First-principles data

Crystal & Space group & Case & Method & Result \\
\hline
polar orthorhombic zirconium oxide & - & (110) face, top layer 2 O, then O & r2SCAN meta-GGA & energy of occupied surface states above the valence band maximum 0.37 eV; mean tensile surface stress (τ$_{11}$ + τ$_{22}$)/2 -0.6 N/m \\
B1 potassium hydride & - & (110) face, top layer half a layer of KH, then KH & r2SCAN meta-GGA & energy of occupied surface states above the valence band maximum 0.13 eV; mean tensile surface stress (τ$_{11}$ + τ$_{22}$)/2 0.1 N/m \\
caesium hexafluorohafnate & P$\bar{3}$m1 & (01$\bar{1}$1) face, top layer 2 F, then F & r2SCAN meta-GGA & energy of occupied surface states above the valence band maximum 0.18 eV; mean tensile surface stress (τ$_{11}$ + τ$_{22}$)/2 0.2 N/m \\
natrolite (Na$_2$Al$_2$Si$_3$O$_{10}$·2H$_2$O) & - & (010) face, top layer H, then AlO & r2SCAN meta-GGA & energy of occupied surface states above the valence band maximum 0.66 eV; mean tensile surface stress (τ$_{11}$ + τ$_{22}$)/2 -0.4 N/m \\
Rb2PdH4 & P42/mnm & (100) surface, ending in H over Rb2PdH2 & r2SCAN meta-GGA & energy of occupied surface states above the valence band maximum 0.32 eV; mean tensile surface stress (τ$_{11}$ + τ$_{22}$)/2 0.1 N/m \\
barium tetrafluoroborate & C2/m & (001) face, top layer 2 F, then B & r2SCAN meta-GGA & energy of occupied surface states above the valence band maximum 0.44 eV; mean tensile surface stress (τ$_{11}$ + τ$_{22}$)/2 0.5 N/m \\
BeCN$_2$ & I$\bar{4}$2d & (310) face, top layer Be, then N & r2SCAN meta-GGA & energy of occupied surface states above the valence band maximum 0.78 eV; empty surface state depth below E$_C$ 0.33 eV; mean tensile surface stress (τ$_{11}$ + τ$_{22}$)/2 0.0 N/m \\
Al2GeS & I-42d & (110) surface, ending in Al2GeS over Al2GeS & r2SCAN meta-GGA & energy of occupied surface states above the valence band maximum 0.11 eV; empty surface state depth below E$_C$ 0.42 eV; mean tensile surface stress (τ$_{11}$ + τ$_{22}$)/2 0.8 N/m \\